Computed values

Task: estimate the RPBE on r2SCAN geometries result for substitutional Sn on the Ti site in amorphous TiSi (mean value over the sites sampled) (remark: not checked against measurements; a learned potential made the glass; other atoms move most in some hops; some hops end in hardly any well; sites were chosen for an easy hop of the host's atom).
Answer: migration energy for exchange with a neighbouring Ti vacancy 0.30 eV

Task: estimate the RPBE on r2SCAN geometries result for substitutional Au on the Ti site in amorphous TiSi (mean value over the sites sampled) (remark: not checked against measurements; a learned potential made the glass; only 1 site gave a value; sites were chosen for an easy hop of the host's atom).
Answer: migration energy for exchange with a neighbouring Ti vacancy 0.29 eV

Task: estimate the r²SCAN result for substitutional Na on the Ti site in amorphous TiN (mean value over the sites sampled) (remark: not checked against measurements; a learned potential made the glass; sites were chosen for an easy hop of the host's atom).
Answer: migration energy for exchange with a neighbouring Ti vacancy 0.44 eV

Q: What does PBEsol on r2SCAN geometries give for substitutional Ru on the Ti site in amorphous TiN (mean value over the sites sampled) (remark: not checked against measurements; a learned potential made the glass; some hops don't start from their lowest state; the electronic state varies in some hops; sites were chosen for an easy hop of the host's atom)?
A: The migration energy for exchange with a neighbouring Ti vacancy is 1.30 eV.

Task: estimate the RPBE on r2SCAN geometries result for substitutional P on the Ti site in amorphous TiN (mean value over the sites sampled) (remark: not checked against measurements; a learned potential made the glass; some hops don't start from their lowest state; sites were chosen for an easy hop of the host's atom).
Answer: migration energy for exchange with a neighbouring Ti vacancy 0.83 eV

Task: estimate the RPBE on r2SCAN geometries result for substitutional Al on the Ti site in amorphous TiB2 (mean value over the sites sampled) (remark: not checked against measurements; a learned potential made the glass; other atoms move most in some hops; some hops end in hardly any well; sites were chosen for an easy hop of the host's atom).
Answer: migration energy for exchange with a neighbouring Ti vacancy 0.81 eV and vacancy-hop activation energy relative to Ti self-diffusion (migration barrier difference minus binding energy) -0.97 eV

Q: What does PBEsol on r2SCAN geometries give for substitutional Ru on the Ti site in amorphous TiB2 (mean value over the sites sampled) (remark: not checked against measurements; a learned potential made the glass; sites were chosen for an easy hop of the host's atom)?
A: The migration energy for exchange with a neighbouring Ti vacancy is 1.66 eV.